formula & symmetry & case & method & remark & result \\
\hline
Pca2₁ ZrO$_2$ with 3.12% Ba on cation sites, compensated by vacancies on 1.56% of O sites & - & (111) film, in-plane biaxial strain 0%, a single quasi-random Zr$_{31}$BaO$_{63}$ configuration & r2SCAN+rVV10 & - & density 6.029 g/cm³; effective polar phonon frequency 300 cm-1 \\
wurtzite Ga$_{0.75}$Sc$_{0.25}$N with 12.5% B on the cation sublattice & - & stress-free, Ga$_{30}$Sc$_{12}$B$_6$N$_{48}$ SQS supercell, one configuration & r2SCAN+rVV10 & - & density 5.135 g/cm³; effective polar phonon frequency (perpendicular to c) 508 cm-1; effective polar phonon frequency (along c) 468 cm-1 \\
Rh$_{20}$Si$_{80}$ as a non-crystalline solid & - & quenched from the melt & GGA-PBEsol & a learned potential made the glass & density 4.42 g/cm³ \\
solid Mo(C5H4tBu)2(S2) & - & P21/c molecular crystal with 4 formula units in the primitive unit cell & rev-vdW-DF2 & - & density 1.522 g/cm³; lattice constant along the unique axis 13.721 Å \\
Sc,F-codoped t-HfO$_2$ (P42/nmc) with 3.12% Sc on the cation sublattice and 1.56% F on the anion sublattice & - & stress-free, Hf$_{31}$ScO$_{63}$F SQS supercell, one configuration & r2SCAN+rVV10 & - & density 10.390 g/cm³; effective polar phonon frequency 129 cm-1 \\
Ni2Si & Pnma & randomly placed Si atoms on Ni sites, 3.1 per 100 lattice sites, or 5% of the Ni sites & GGA-PBEsol & - & density 7.37 g/cm³; volume change from the perfect crystal with as many sites (uncertain by 0.5 points or more) 1.2 % \\
P21/c monoclinic phase of HfO$_2$ with Gd dopants at 6.25% of cation sites and charge-neutralizing O vacancies at 1.56% of sites & - & coherent with the (111) plane of the polar phase at +2% biaxial strain, in its own most stable orientation, one SQS supercell (Hf$_{30}$Gd$_2$O$_{63}$) & r2SCAN+rVV10 & - & density 10.289 g/cm³; effective polar phonon frequency 336 cm-1 \\
orthorhombic Pca2_1 HfO$_2$ with Y and Si on 6.25% and 3.12% of the cation sites and compensating V_O on 1.56% of the O sites & - & stress-free, Hf$_{29}$Y$_2$SiO$_{63}$ SQS supercell, one configuration & r2SCAN+rVV10 & - & density 9.920 g/cm³; effective polar phonon frequency 300 cm-1 \\
Pca2₁ ZrO$_2$ with 6.25% In on cation sites, compensated by vacancies on 1.56% of O sites & - & (111) film, in-plane biaxial strain +2%, a single quasi-random Zr$_{30}$In$_2$O$_{63}$ configuration & r2SCAN+rVV10 & - & density 5.927 g/cm³; effective polar phonon frequency 277 cm-1 \\
polar orthorhombic (Pca21) ZrO2 & - & (101) film at +1% biaxial strain & r2SCAN+rVV10 & - & density 5.969 g/cm³; effective polar phonon frequency 297 cm-1 \\
solid Ti(C8H9)(C7H7) (C8H9 has SMILES C=CCc1ccc[cH-]1, C7H7 has SMILES C1=CC=C[CH-]C=C1) & - & molecular crystal, SG P21/c, 4 f.u./primitive cell, hypothetical packing from the Zr analog, disordered structure modeled as ordered & rev-vdW-DF2 & - & density 1.402 g/cm³; lattice constant along the unique axis 7.810 Å \\
W$_{65}$P$_{35}$ as a non-crystalline solid & - & quenched from the melt & GGA-PBEsol & a learned potential made the glass & density 14.5 g/cm³ \\
Ge-doped m-Hf$_{0.25}$Zr$_{0.75}$O$_2$ (P21/c), 6.25 cat% Ge & - & stress-free, Zr$_{23}$Hf$_7$Ge$_2$O$_{64}$ SQS supercell, one configuration & r2SCAN+rVV10 & - & density 6.750 g/cm³; effective polar phonon frequency 345 cm-1 \\
P21/c monoclinic phase of Hf$_{0.5}$Zr$_{0.5}$O$_2$ with Ba dopants at 6.25% of cation sites and charge-neutralizing O vacancies at 3.12% of sites & - & coherent with the (001) plane of the polar phase at -2% biaxial strain, in its own most stable orientation, one SQS supercell (Hf$_{15}$Zr$_{15}$Ba$_2$O$_{62}$) & r2SCAN+rVV10 & - & density 8.097 g/cm³; effective polar phonon frequency 350 cm-1 \\
hydrogenated amorphous silicon nitride (SiN:H) with 20% H & - & - & r2SCAN+rVV10 & the glass is a bond-switching model & density 2.55 g/cm³ \\
amorphous Ir20Si80 & - & melt-quenched & GGA-PBEsol & not fully relaxed; a learned potential made the glass & density 6.25 g/cm³ \\
Zn-Hf co-doped wurtzite AlN with 16.7% Zn and 16.7% Hf on the cation sites & - & (0001) film, in-plane biaxial strain -3%, a single quasi-random Al$_{32}$Zn$_8$Hf$_8$N$_{48}$ configuration & r2SCAN+rVV10 & - & density 5.528 g/cm³; effective polar phonon frequency (perpendicular to c) 616 cm-1; effective polar phonon frequency (along c) 532 cm-1 \\
P21/c monoclinic phase of ZrO$_2$ with Sc dopants at 6.25% of cation sites and charge-neutralizing O vacancies at 1.56% of sites & - & coherent with the (001) plane of the polar phase at -3% biaxial strain, in its own most stable orientation, one SQS supercell (Zr$_{30}$Sc$_2$O$_{63}$) & r2SCAN+rVV10 & - & density 5.923 g/cm³; effective polar phonon frequency 375 cm-1 \\
polar orthorhombic (Pca21) HfO2 with Gd on 6.25% of the cation sites and compensating vacancies on 1.56% of the O sites & - & stress-free, one quasi-random Hf30Gd2O63 cell & r2SCAN+rVV10 & - & density 10.325 g/cm³; effective polar phonon frequency 303 cm-1 \\
Ga-doped tetragonal (P42/nmc) Hf$_{0.5}$Zr$_{0.5}$O$_2$ with Ga on 12.5% of cation sites and compensating vacancies on 3.12% of O sites & - & coherent with the (001) plane of the polar phase at 0% biaxial strain, in its own most stable orientation, one SQS supercell (Hf$_{14}$Zr$_{14}$Ga$_4$O$_{62}$) & r2SCAN+rVV10 & the tetragonal cell is distorted, and is tetragonal only on average & density 7.874 g/cm³; effective polar phonon frequency 267 cm-1 \\